{"formula": "BaPdAs₂", "sg": "Cmcm, #63", "case": "r2SCAN-optimized geometry with lattice parameters c < a < b", "xc": "r²SCAN with spin–orbit coupling", "G/A (ballistic) across (111) [×10¹⁵ S/m²]": 0.375}
{"formula": "Rh₅Si₃", "sg": "Pbam, #55", "case": "r2SCAN-optimized geometry with lattice parameters c < a < b", "xc": "DFT (PBEsol)", "G/A (ballistic) across (111) [×10¹⁵ S/m²]": 0.425}
{"formula": "YPtP", "sg": "P-6m2", "case": "r2SCAN structure", "xc": "r²SCAN with spin–orbit coupling", "G/A (ballistic) across (0001) [×10¹⁵ S/m²]": 0.393, "G/A (ballistic) across (101̄0) [×10¹⁵ S/m²]": 0.404, "G/A (ballistic) across (112̄0) [×10¹⁵ S/m²]": 0.402, "G/A (ballistic) across (101̄1) [×10¹⁵ S/m²]": 0.450}
{"formula": "Li₂PtH₂", "sg": "Immm, #71", "case": "r2SCAN-optimized geometry with lattice parameters a < b < c", "xc": "r²SCAN with spin–orbit coupling", "G/A (ballistic) across (111) [×10¹⁵ S/m²]": 0.350}
{"formula": "Zr₅Pb₃Si", "sg": "P6₃/mcm, #193", "case": "r2SCAN-relaxed structure", "xc": "r²SCAN with spin–orbit coupling", "G/A (ballistic) across (0001) [×10¹⁵ S/m²]": 0.381, "G/A (ballistic) across (101̄0) [×10¹⁵ S/m²]": 0.242, "G/A (ballistic) across (112̄0) [×10¹⁵ S/m²]": 0.246, "G/A (ballistic) across (101̄1) [×10¹⁵ S/m²]": 0.353}
{"formula": "B19 WIr", "case": "r²SCAN meta-GGA geometry, axes labelled c, a, b from longest to shortest", "xc": "DFT (PBEsol)", "G/A (ballistic) across (001) [×10¹⁵ S/m²]": 0.797, "G/A (ballistic) across (100) [×10¹⁵ S/m²]": 1.02, "G/A (ballistic) across (010) [×10¹⁵ S/m²]": 1.01, "G/A (ballistic) across (110) [×10¹⁵ S/m²]": 1.06, "G/A (ballistic) across (101) [×10¹⁵ S/m²]": 0.964, "G/A (ballistic) across (011) [×10¹⁵ S/m²]": 0.996}
{"formula": "Zr3O", "sg": "R-3c", "case": "r2SCAN structure", "xc": "DFT (PBEsol)", "G/A (ballistic) across (0001) [×10¹⁵ S/m²]": 0.315, "G/A (ballistic) across (101̄0) [×10¹⁵ S/m²]": 0.184, "G/A (ballistic) across (112̄0) [×10¹⁵ S/m²]": 0.184, "G/A (ballistic) across (101̄1) [×10¹⁵ S/m²]": 0.196}
{"formula": "ZrAu3", "sg": "Pmmn", "case": "with the a axis shorter than b", "xc": "r2SCAN meta-GGA", "remark": "not checked against measurements", "G/A (ballistic) across (111) [×10¹⁵ S/m²]": 0.518, "direction-averaged specific Sharvin conductance [×10¹⁵ S/m²]": 0.539}
{"formula": "LuNiGa", "sg": "Pnma", "case": "r2SCAN structure, axes b < a < c", "xc": "r²SCAN with spin–orbit coupling", "G/A (ballistic) across (001) [×10¹⁵ S/m²]": 0.356, "G/A (ballistic) across (100) [×10¹⁵ S/m²]": 0.508, "G/A (ballistic) across (010) [×10¹⁵ S/m²]": 0.585, "G/A (ballistic) across (110) [×10¹⁵ S/m²]": 0.587, "G/A (ballistic) across (101) [×10¹⁵ S/m²]": 0.471, "G/A (ballistic) across (011) [×10¹⁵ S/m²]": 0.540}
{"formula": "La3Ga", "sg": "Pm-3m", "case": "r2SCAN structure", "xc": "r2SCAN meta-GGA", "remark": "the lattice has imaginary phonons at 295 K in one or more functionals", "G/A (ballistic) across (001) [×10¹⁵ S/m²]": 0.661, "G/A (ballistic) across (110) [×10¹⁵ S/m²]": 0.679, "G/A (ballistic) across (111) [×10¹⁵ S/m²]": 0.687}
{"formula": "Cu2GeS3", "sg": "Imm2", "case": "r2SCAN structure, axes a < c < b", "xc": "r²SCAN with spin–orbit coupling", "remark": "its Fermi surface is small, so slight doping could change this greatly; it has a gap, or nearly one, in some functional, so may be no metal", "G/A (ballistic) across (001) [×10¹⁵ S/m²]": 0.00858, "G/A (ballistic) across (100) [×10¹⁵ S/m²]": 0.0169, "G/A (ballistic) across (010) [×10¹⁵ S/m²]": 0.00590, "G/A (ballistic) across (110) [×10¹⁵ S/m²]": 0.0162, "G/A (ballistic) across (101) [×10¹⁵ S/m²]": 0.0148, "G/A (ballistic) across (011) [×10¹⁵ S/m²]": 0.00838}
{"formula": "CsCl-type PdAl", "xc": "DFT (PBEsol)", "remark": "not checked against measurements", "G/A (ballistic) across (001) [×10¹⁵ S/m²]": 0.916, "G/A (ballistic) across (110) [×10¹⁵ S/m²]": 0.933, "G/A (ballistic) across (111) [×10¹⁵ S/m²]": 0.967, "direction-averaged specific Sharvin conductance [×10¹⁵ S/m²]": 0.935}
{"formula": "tetragonal yttrium dicarbide", "sg": "I4/mmm, #139", "xc": "LAK", "remark": "not checked against measurements", "G/A (ballistic) across (001) [×10¹⁵ S/m²]": 0.824, "G/A (ballistic) across (100) [×10¹⁵ S/m²]": 0.652, "G/A (ballistic) across (110) [×10¹⁵ S/m²]": 0.601, "G/A (ballistic) across (101) [×10¹⁵ S/m²]": 0.705, "G/A (ballistic) across (111) [×10¹⁵ S/m²]": 0.643, "direction-averaged specific Sharvin conductance [×10¹⁵ S/m²]": 0.701}
{"formula": "HfRhSn", "sg": "P-62c", "case": "r2SCAN structure", "xc": "DFT (PBEsol)", "G/A (ballistic) across (0001) [×10¹⁵ S/m²]": 0.342, "G/A (ballistic) across (101̄0) [×10¹⁵ S/m²]": 0.116, "G/A (ballistic) across (112̄0) [×10¹⁵ S/m²]": 0.119, "G/A (ballistic) across (101̄1) [×10¹⁵ S/m²]": 0.242}
{"formula": "full-Heusler ScPt₂Sn", "case": "r2SCAN-relaxed structure", "xc": "r2SCAN meta-GGA", "remark": "the lattice has imaginary phonons at 295 K in one or more functionals", "G/A (ballistic) across (001) [×10¹⁵ S/m²]": 0.706, "G/A (ballistic) across (110) [×10¹⁵ S/m²]": 0.739, "G/A (ballistic) across (111) [×10¹⁵ S/m²]": 0.761}
{"formula": "Mg₂Au", "sg": "Pnma, #62", "case": "r²SCAN meta-GGA geometry, axes labelled c, a, b from longest to shortest", "xc": "HSE06 hybrid DFT", "G/A (ballistic) across (001) [×10¹⁵ S/m²]": 0.725, "G/A (ballistic) across (100) [×10¹⁵ S/m²]": 0.669, "G/A (ballistic) across (010) [×10¹⁵ S/m²]": 0.695, "G/A (ballistic) across (110) [×10¹⁵ S/m²]": 0.720, "G/A (ballistic) across (101) [×10¹⁵ S/m²]": 0.662, "G/A (ballistic) across (011) [×10¹⁵ S/m²]": 0.723}